DFT results

With r2SCAN+rVV10, we obtain for a surface Mo atom (bonded to O and 10 Mo, and to C of the adsorbate; 1.0 Å below the adsorbate-free surface's top heavy atom; one of 2 alike) beside reacted W(CO)6 (split into C5O5W (on Mo and O) and CO (on Mo)) on p(2×1)-O/Mo(110) (0.5 ML, threefold hollow) (coverage 0.89 per nm²) (remark: other products may be lower) a bond length Mo-O of 2.10 Å, a shortest bond length Mo-Mo of 2.65 Å, a longest bond length Mo-Mo of 3.30 Å and a bond length Mo-C (to the adsorbate) of 2.00 Å.